First-principles data

At the PBEsol on rescaled r2SCAN geometries level, vacancy-trapped fluorine in Cu (copper) [Fm-3m] (F next to 12 Cu) (remark: not checked against measurements) shows a ZPE-uncorrected E_bind(F_i–vacancy) with attraction taken as positive of 2.25 eV. At the transition-state theory on rev-vdW-DF2//r2SCAN+rVV10 level, tetraisopropoxohafnium adsorbed on bare Ru(0001) (1.57 nm² cell) (remark: this method missed its lab check on desorption) shows an Arrhenius activation energy for molecular desorption (250 °C) of 2.75 eV, a decadic logarithm of the molecular desorption rate constant in s⁻¹ at 150 °C of -10.5, a decadic logarithm of the molecular desorption rate constant in s⁻¹ at 250 °C of -4.2, a decadic logarithm of the molecular desorption rate constant in s⁻¹ at 350 °C of 0.0 and a decadic logarithm of the molecular desorption rate constant in s⁻¹ at 450 °C of 3.1. At the ωB97M-V without VV10//ωB97X-D3(BJ) level, gaseous BFCl2 (name: dichlorofluoroborane) shows a μ of 0.30 D and a static isotropic electronic polarizability α_iso of 6.27 Å3. At the LAK on r2SCAN geometries level, an O atom (neighbours Ga at 1.82 Å (which has 4 O), Zn at 1.92 Å (4 O), In at 2.14 Å (6 O); 3.97 Å from the defect) at interstitial H (charge -1; as H on metal; nearest metals Zn at 1.7 Å, In at 1.8 Å, Zn at 2.9 Å, In at 3.2 Å and Ga at 3.3 Å) in amorphous InGaZnO4 of low density (4.75 g/cm³) (remark: such values missed their lab check; a learned potential made the glass; usually not the lowest form at this charge) shows a nuclear quadrupole coupling constant C_Q of ¹⁷O of 4.92 MHz and a quadrupole asymmetry parameter η of 0.27.